HSE06-D3//r²SCAN+rVV10 run on F2 adsorbed on Ge(100)-(2×1), with one H on each dimer atom, coverage 0.78 per nm², reacted: split into HF (with H from the surface, unbound) and F (on Ge), 1 F-F bond opened (remark: not checked against measurements) finished: reactive adsorption energy from the gas (negative if exothermic) = -6.52 eV
r²SCAN + Boltzmann transport with a constant mean free path run on SrNi2Ge2 (space group #139), r2SCAN-optimized geometry (remark: this method missed its lab check; the bands' parts of the mean Hall coefficient nearly cancel, so unequal scattering could change even its sign) finished: ordinary weak-field Hall coefficient at 295 K (negative if electron-like) (field along a) = 0.101 ×10⁻¹⁰ m³/C, ordinary weak-field Hall coefficient at 295 K (negative if electron-like) (field along c) = 0.508 ×10⁻¹⁰ m³/C, ordinary weak-field Hall coefficient at 295 K (negative if electron-like) (averaged over directions) = 0.237 ×10⁻¹⁰ m³/C